crystal & case & method & remark & log10 of the fractional coverage of physisorbed or chemisorbed intact molecules in equilibrium with the gas at 250 °C, not counting reactions \\
\hline
amorphous SiO2 with 4.1×10¹⁴ OH/cm² & tricarbonyl(trimethylenemethane)ruthenium adsorbed on a full inhibitor layer of HCOOH (bound by HCOOH + OH* → CHO2* + H2O; 4.1 per nm²), 1.45 nm² periodic slab, gas held at 10 Pa & transition-state theory on r2SCAN+rVV10 & not checked against measurements; one patch of a glass that a learned potential made; the slab has a lower form; with estimated vibrations & -9.3 \\